| Compound | System | Functional | net charge of the reacting O atom from Bader analysis of the transition state [e] | net charge of the reacting W atom from Bader analysis of the transition state [e] | net charge of the reacting F atom from Bader analysis of the transition state [e] | net charge of the reacting N atom from Bader analysis of the transition state [e] |
|---|---|---|---|---|---|---|
| hydroxylated α-cristobalite SiO2(101) with 4.9 single silanols per nm² | reaction O-WF5* + N2H4 → O-WF4(NHNH2)* + HF (co-reactant's ligand exchange; following O-H* + WF6 → O-WF5* + HF; the grafted W is bonded to one O of the surface), 1.63 nm² surface cell | r²SCAN+rVV10 | -1.44 | 3.24 | -0.74 | -0.78 |